Calculated properties

reaction Mo(CH2CHCH2)Cp(CO)2* → Mo(cyclo[CCHCHCHCH])(CH2CHCH2)(CO)2* + H* on Mo(110) precovered with 4.6 O per nm², cell cross-section 1.75 nm^2; optB88-vdW//rev-vdW-DF2 (remark: the same calculation in rev-vdW-DF2 missed its lab check on clean surfaces' barriers; the barrier may be too high, as the path starts above the reactants' lowest state); activation barrier relative to the adsorbed reactant: 1.64 eV; transition-state destabilization relative to the clean surface, both energies referenced to the gas (positive = less stable): 0.99 eV
gaseous RuClI(CO)3; ωB97X-D3(BJ); μ: 4.97 D
the Σ99 (771)[1-10] symmetric tilt grain boundary in fcc Cu, pulled along its normal at 0 K with the lateral lattice held, 66-site bicrystal 2.5 Å across at its narrowest with boundaries 12 Å apart, 450 eV cutoff, strain counted from the clean bicrystal's length, tension positive; PBEsol (remark: a lower structure of the boundary exists; not fully relaxed; a rearranged structure's, as it has already given way in part); normal stress σ_n (ε = 22.5%): 15.1 GPa; normal stress σ_n (ε = 24%): 15.9 GPa; normal stress σ_n (ε = 27%): 15.6 GPa; normal stress σ_n (ε = 30%): 15.4 GPa
TaC in Fm3̄m, sulfur interstitial, most stable, S replaces an C atom and kicks it out, 1 C and 6 Ta around S, host C displaced off lattice sites, S chemical potential from S₂ molecules in the gas phase; PBEsol on rescaled r²SCAN geometries (remark: not checked against measurements; the small cell strains the interstitial, raising its energy); solution energy without ZPE correction: 6.23 eV; dissolution energy with r2SCAN zero-point correction: 6.28 eV
amorphous Zr2Al2O7, reaction Al-O + H2 → Al-H + H-O of one molecule with one Al-O bond, at one 1.73 Å bond picked as typical, with the attacked Al bonded to 4 O, and the leaving O to 2 Al and 1 Zr at angles of 117° and 130° to the bond; transition-state theory on r²SCAN+rVV10 (remark: not checked against measurements; a learned potential made the glass; other bonds change too; the search is unsure in glasses with a metal; includes the molecule's move from another atom, where it may react more easily; rough, as the saddle's unstable mode wasn't resolved; the attacked bond doesn't fully break; no tunnelling or back reaction); base-10 logarithm of the unimolecular rate constant in s⁻¹ for reaction of the pre-reactive complex at 400 °C: 5.8; base-10 logarithm of the unimolecular rate constant in s⁻¹ for reaction of the pre-reactive complex at 900 °C: 8.8
diamond cubic Si in Fd-3m, Au on Si's site next to S on Si's site, charge +1, spin 1, about C3v symmetry, nucleus: Si with 4 Si at 2.33 to 2.36 Å, 3.81 Å from the atom with the most spin, mean of 3 alike; r²SCAN on HSE06 geometries (remark: the ground state is unsure; the isotropic part lacks core polarization); A_iso(²⁹Si): 2.50 MHz; anisotropic ²⁹Si hyperfine constant b (A∥ = a + 2b): -0.44 MHz
Ge-I, substitutional sulfur dopant next to a substitutional tin dopant, net spin moment: 1 μB for charge +1, 0 μB for charge 0; HSE06 (remark: it has rearranged away from the named sites; such energies were too low in their lab check); vertical photoluminescence energy for electron capture at charge +1: 0.19 eV; vertical optical ionization energy, hole to the valence band, initial charge state +1: 0.61 eV
α-Al₂O₃(0001) slab with a fluorinated surface holding 15.3 F per nm², reaction Al* + 3 F* + 3 CH3COOH(g) → Al vacancy + Al(CH3COO)3(g) + 3 HF(g) at a top Al atom (originally bonded to 3 O and 3 F), 1.37 nm^2 surface supercell; HSE06-D3(BJ)//r²SCAN+rVV10 (remark: r2SCAN+rVV10 missed its lab check on which materials etch); overall ΔE per removed atom: 4.19 eV